CdNaF3 in R3c, rhombohedral, constrained to the NaHgF3 lattice | PET-MAD-S 1.6 (machine-learned potential) | elastic constant C44: 25.04 GPa | Poisson's ratio (Hill average): 0.300 | longitudinal speed of sound in a polycrystal: 4.138 km/s | transverse speed of sound in a polycrystal: 2.212 km/s | elastic Debye temperature: 300.8 K
Sc2Pd6B in Fm-3m | HSE06 | calculated band gap: 0.00 eV
GaHgZnV in Pmmm, orthorhombic | HISS | calculated band gap: 0.00 eV
AgSnBi in P4/nmm | HSE12+SOC | density of states within about 0.4 eV of the Fermi level: 0.433 states/eV per atom